{"compound": "MgZnSe2", "space_group": "Pmc21", "system": "Li on the Mg site", "method": "the study of a defect (r²SCAN, against HSE06's band edges, with one trapped carrier's self-interaction removed)", "defect formation energy for a midgap Fermi level, minimized over the allowed atomic chemical potentials [eV]": 0.11}
{"compound": "Ra2CdO3", "space_group": "Immm", "method": "r²SCAN+rVV10", "theoretical Eg [eV]": 0.8}
{"compound": "U3Hf5C8", "space_group": "C2/m", "system": "(0 0 1) face", "method": "RPBE", "remark": "on (001), next to C and U, at a higher saddle than the lowest, with the bond at 1.24 Å", "N2 dissociation TS energy (RPBE) [eV]": 0.58}
{"compound": "cubic BAs", "space_group": "F-43m", "system": "face: (0 0 1)", "method": "r²SCAN+rVV10", "γ_(001) for the most stable termination [J m-2]": 1.12, "electron work function ϕ of the (001) facet in its energetically favoured termination [eV]": 3.74}
{"compound": "Cu2SiSe3", "space_group": "Cc", "method": "the study of doping limits (r²SCAN, against HSE06's band edges)", "p-type doping limit relative to the valence band maximum [eV]": -0.58, "E_CBM − E_pin for n-type doping [eV]": 0.71}
{"compound": "BaGe2O5", "space_group": "Cmce", "method": "HSE06 hybrid DFT", "theoretical direct band gap [eV]": 3.97, "bandgap calculated with spin–orbit coupling (SOC) [eV]": 3.97, "density [g/cm3]": 6.12, "energy relative to the most stable decomposition products [meV/atom]": 59}
{"compound": "MgBe2Al2N4", "space_group": "P-3m1", "method": "HISS", "theoretical bandgap energy Eg from HISS [eV]": 4.75, "theoretical smallest vertical gap relative to the band gap Eg, both from HISS [eV]": 0.28}
{"compound": "Mo2Tc2C3", "space_group": "C2/m", "method": "r2SCAN meta-GGA", "net magnetic moment μ [Bohr magnetons per atom]": 0.0}